Computed values

Crystal	Symmetry	Case	Functional	Remark	Result
cubic K<sub>2</sub>HfTaO<sub>6</sub>	Fm-3m	La-for-K substitution, 1 out of 8	r²SCAN	-	lattice constant a 8.125 Å; mean dopant–neighbour distance over the 12 closest atoms 2.746 Å; volume change per atom -0.604 %
MnIr2Ni6	P-1	(100) surface, 8.6 Å film	HSE06	not the ground state	net magnetization 1.25 Bohr magnetons per atom